Calculated properties

- InAl3P2SbAs (Cm), +2% biaxial strain in the (100) plane: r²SCAN mh* (harmonic average over directions) 0.246 mₑ, strain energy Es 9.265 meV atom⁻¹, half-trace of the in-plane stress tensor (compression negative) 2.966 GPa
- monoclinic Al3GaNPAs2 (Cm): LDA (remark: doubtful) mh* (harmonic average over directions) 0.259 mₑ